Calculated properties

hawleyite (cadmium sulfide), platinum incorporated on the cadmium sublattice (Pt$_\text{Cd}$), 1 in 16
functional: WC
total spin magnetic moment of the cell: 2 Bohr magnetons
highest spin moment of any atom: 0.871 Bohr magnetons

MgC$_2$ (magnesium acetylide) [P4$_2$/mnm], iridium incorporated on the magnesium sublattice (Ir$_\text{Mg}$), 1 in 16
functional: DFT (LDA)
total spin magnetic moment of the cell: 0.998 Bohr magnetons
highest spin moment of any atom: 0.704 Bohr magnetons

SnHgCs$_2$Te$_4$ [I$\bar{4}$2m], gold incorporated on the mercury sublattice (Au$_\text{Hg}$), 1 in 4
functional: r2SCAN+D3(BJ)
total spin magnetic moment of the cell: 1 Bohr magnetons
highest spin moment of any atom: 0.173 Bohr magnetons

PbCa$_2$I$_6$ [P$\bar{3}$1m], neutral vacant calcium site (Va$_\text{Ca}$), 27-atom cell
functional: HSE06+D3(BJ)
remark: doubtful
total spin magnetic moment of the cell: 0.249 Bohr magnetons
highest spin moment of any atom: 0.014 Bohr magnetons

Cs$_4$H$_3$Br [Pmmm], neutral vacant bromine site (Va$_\text{Br}$), 32-atom cell
functional: DFT (r2SCAN)
total spin magnetic moment of the cell: 1 Bohr magnetons
highest spin moment of any atom: 0.027 Bohr magnetons

θ-alumina [C2/m], neutral vacant aluminum site (Va$_\text{Al}$) (4-fold site), 30-atom cell
functional: PBEsol+D3(BJ)
total spin magnetic moment of the cell: 3 Bohr magnetons
highest spin moment of any atom: 0.742 Bohr magnetons

Au$_2$MgO$_4$ [C2/c], neutral vacant gold site (Va$_\text{Au}$), 28-atom cell
functional: optB88-vdW
total spin magnetic moment of the cell: 3 Bohr magnetons
highest spin moment of any atom: 0.533 Bohr magnetons

Y$_2$OS$_2$ [P2$_1$/c], bromine incorporated on the sulfur sublattice (Br$_\text{S}$) (5-fold site), 1 in 16
functional: DFT (r2SCAN)
total spin magnetic moment of the cell: 0.992 Bohr magnetons
highest spin moment of any atom: 0.057 Bohr magnetons